[RPBE on r2SCAN geometries] C2SiTi3 (No. 194), Be diffusing by the vacancy mechanism, occupying the Si lattice site, associated with a missing Si atom (remark: the same calculation in r2SCAN missed its lab check): activation energy of diffusion at a fixed vacancy concentration = 0.77 eV
[RPBE on r2SCAN geometries] Al3Sc (No. 221), Ca diffusing by the vacancy mechanism, occupying the Al lattice site, associated with a missing Al atom (remark: the same calculation in r2SCAN missed its lab check): activation energy of diffusion at a fixed vacancy concentration = 0.86 eV
[optB86b-vdW on r2SCAN geometries] IrO2 (P42/mnm), Li migration by the vacancy mechanism, on Ir's site, paired with a vacancy of Ir (remark: the same calculation in r2SCAN missed its lab check; a structure wasn't relaxed in its final electronic state): activation energy of diffusion at a fixed vacancy concentration = 4.16 eV
[PBEsol on r2SCAN geometries] NV2 (No. 162), Pt diffusing by the vacancy mechanism, occupying the V lattice site, associated with a missing V atom (remark: the same calculation in r2SCAN missed its lab check): activation energy of diffusion at a fixed vacancy concentration = 2.25 eV
[PBEsol on r2SCAN geometries] HfN (No. 225), Cd diffusing by the vacancy mechanism, occupying the N lattice site, associated with a missing N atom (remark: the same calculation in r2SCAN missed its lab check): activation energy of diffusion at a fixed vacancy concentration = 3.00 eV
[RPBE on r2SCAN geometries] Ni2Si (Pnma), Ge migration by the vacancy mechanism, on Ni's site, paired with a vacancy of Ni, axes b < a < c (remark: the same calculation in r2SCAN missed its lab check): activation energy of diffusion at a fixed vacancy concentration = 0.71 eV
[RPBE on r2SCAN geometries] CZr (No. 225), Co diffusing by the vacancy mechanism, occupying the Zr lattice site, associated with a missing Zr atom (remark: the same calculation in r2SCAN missed its lab check; a lower path may be missing): activation energy of diffusion at a fixed vacancy concentration = 1.82 eV
[optB86b-vdW on r2SCAN geometries] RuSi (No. 221), Ge diffusing by the vacancy mechanism, occupying the Si lattice site, associated with a missing Si atom (remark: the same calculation in r2SCAN missed its lab check): activation energy of diffusion at a fixed vacancy concentration = 1.71 eV
[DFT (r2SCAN)] SiTi (No. 62), Cu diffusing by the vacancy mechanism, Ti-site substitution plus Ti vacancy, b < c < a cell convention (remark: this method missed its lab check): activation energy of diffusion at a fixed vacancy concentration = 2.85 eV
[DFT (r2SCAN)] CNb (No. 225), Mn diffusing by the vacancy mechanism, occupying the Nb lattice site, associated with a missing Nb atom (remark: this method missed its lab check): activation energy of diffusion at a fixed vacancy concentration = 4.37 eV
[PBEsol on r2SCAN geometries] NV (No. 187), Rh diffusing by the vacancy mechanism, occupying the N lattice site, associated with a missing N atom (remark: the same calculation in r2SCAN missed its lab check; may not be converged with the cell's size; an upper bound): activation energy of diffusion at a fixed vacancy concentration = 2.39 eV
[RPBE on r2SCAN geometries] NTi2 (No. 136), Pd diffusing by the vacancy mechanism, occupying the Ti lattice site, associated with a missing Ti atom (remark: the same calculation in r2SCAN missed its lab check): activation energy of diffusion at a fixed vacancy concentration = 1.64 eV
[RPBE on r2SCAN geometries] Al3Nb (No. 139), Ru diffusing by the vacancy mechanism, initial configuration Ru on Al site plus V(Al), ground-state pair has Ru shifted to the Nb site (remark: the same calculation in r2SCAN missed its lab check): activation energy of diffusion at a fixed vacancy concentration = 1.14 eV
[optB86b-vdW on r2SCAN geometries] AlRu (No. 221), Os diffusing by the vacancy mechanism, occupying the Al lattice site, associated with a missing Al atom (remark: the same calculation in r2SCAN missed its lab check; an upper bound; a lower path may be missing; the vacancy wasn't relaxed in its final electronic state): activation energy of diffusion at a fixed vacancy concentration = 3.53 eV
[RPBE on r2SCAN geometries] CoSi2 (No. 225), Cr diffusing by the vacancy mechanism, occupying the Co lattice site, associated with a missing Co atom (remark: the same calculation in r2SCAN missed its lab check; an upper bound): activation energy of diffusion at a fixed vacancy concentration = 1.27 eV
[PBEsol on r2SCAN geometries] Pd2Si (No. 189), Ir diffusing by the vacancy mechanism, occupying the Pd lattice site, associated with a missing Pd atom (remark: the same calculation in r2SCAN missed its lab check): activation energy of diffusion at a fixed vacancy concentration = 1.36 eV
[RPBE on r2SCAN geometries] AlCV2 (No. 194), Sn diffusing by the vacancy mechanism, occupying the Al lattice site, associated with a missing Al atom (remark: the same calculation in r2SCAN missed its lab check): activation energy of diffusion at a fixed vacancy concentration = 0.43 eV
[DFT (r2SCAN)] Ta2AlC (P63/mmc), Pt migration by the vacancy mechanism, on Al's site, paired with a vacancy of Al (remark: this method missed its lab check): activation energy of diffusion at a fixed vacancy concentration = 0.79 eV
[optB86b-vdW on r2SCAN geometries] Ru2Al3 (I4/mmm), Cu migration by the vacancy mechanism, on Ru's site, paired with a vacancy of Ru (remark: the same calculation in r2SCAN missed its lab check; an upper bound): activation energy of diffusion at a fixed vacancy concentration = 2.85 eV
[DFT (r2SCAN)] NbB2 (P6/mmm), Bi migration by the vacancy mechanism, on Nb's site, paired with a vacancy of Nb (remark: this method missed its lab check; the ideal crystal is unstable in this method): activation energy of diffusion at a fixed vacancy concentration = 5.32 eV
[DFT (r2SCAN)] IrAl (Pm-3m), Ni migration by the vacancy mechanism, on Ir's site, paired with a vacancy of Ir (remark: this method missed its lab check; the ideal crystal is unstable in this method; may not be converged with the cell's size; an upper bound): activation energy of diffusion at a fixed vacancy concentration = 4.86 eV
[RPBE on r2SCAN geometries] NTa (No. 189), Al diffusing by the vacancy mechanism, occupying the Ta lattice site, associated with a missing Ta atom (remark: the same calculation in r2SCAN missed its lab check; may not be converged with the cell's size): activation energy of diffusion at a fixed vacancy concentration = 3.79 eV
[PBEsol on r2SCAN geometries] Al3Ni2 (No. 164), Y diffusing by the vacancy mechanism, occupying the Ni lattice site, associated with a missing Ni atom (remark: the same calculation in r2SCAN missed its lab check): activation energy of diffusion at a fixed vacancy concentration = 1.63 eV
[PBEsol on r2SCAN geometries] NbN (P-6m2), Ge migration by the vacancy mechanism, on N's site, paired with a vacancy of N (remark: the same calculation in r2SCAN missed its lab check; a structure wasn't relaxed in its final electronic state): activation energy of diffusion at a fixed vacancy concentration = 3.21 eV
[optB86b-vdW on r2SCAN geometries] CHf (No. 225), Na diffusing by the vacancy mechanism, occupying the Hf lattice site, associated with a missing Hf atom (remark: the same calculation in r2SCAN missed its lab check; a lower path may be missing): activation energy of diffusion at a fixed vacancy concentration = 2.70 eV
[optB86b-vdW on r2SCAN geometries] CW (No. 187), Rh diffusing by the vacancy mechanism, occupying the W lattice site, associated with a missing W atom (remark: the same calculation in r2SCAN missed its lab check): activation energy of diffusion at a fixed vacancy concentration = 3.33 eV
[RPBE on r2SCAN geometries] ZrB2 (P6/mmm), Fe migration by the vacancy mechanism, on Zr's site, paired with a vacancy of Zr (remark: the same calculation in r2SCAN missed its lab check; may not be converged with the cell's size): activation energy of diffusion at a fixed vacancy concentration = 4.51 eV
[optB86b-vdW on r2SCAN geometries] AlRh (No. 221), Mo diffusing by the vacancy mechanism, occupying the Al lattice site, associated with a missing Al atom (remark: the same calculation in r2SCAN missed its lab check): activation energy of diffusion at a fixed vacancy concentration = 2.85 eV
[DFT (r2SCAN)] Ti2AlC (P63/mmc), V migration by the vacancy mechanism, starting from V on Al's site and a vacancy of Al, whose lowest pair has V moved to Ti's site (remark: this method missed its lab check; an upper bound): activation energy of diffusion at a fixed vacancy concentration = 0.85 eV
[RPBE on r2SCAN geometries] N3Nb4 (No. 139), Li diffusing by the vacancy mechanism, occupying the Nb lattice site, associated with a missing Nb atom (remark: the same calculation in r2SCAN missed its lab check): activation energy of diffusion at a fixed vacancy concentration = 3.31 eV
[DFT (r2SCAN)] CMo (No. 187), Ga diffusing by the vacancy mechanism, occupying the C lattice site, associated with a missing C atom (remark: this method missed its lab check): activation energy of diffusion at a fixed vacancy concentration = 2.09 eV
[DFT (r2SCAN)] Ti2AlN (P63/mmc), Mn migration by the vacancy mechanism, on Al's site, paired with a vacancy of Al (remark: this method missed its lab check): activation energy of diffusion at a fixed vacancy concentration = 0.80 eV